NH$_2$-terminated α-cristobalite SiO$_2$(101) (4.9 NH$_2$/nm²), band of the C-H stretch of CH3 bonded to N (the lower in wavenumber of 2 such; one mode per cell) at the reacting site after the step N-H* + Hf(NEtMe)4 → N-Hf(NEtMe)3* + HNEtMe, computational cell 1.6 nm² in area by DFT (PBEsol) (remark: not checked against measurements; one of several forms of this termination; the product may have lower forms) → absolute IR intensity A per cell (E-field perpendicular to the surface) 59 km/mol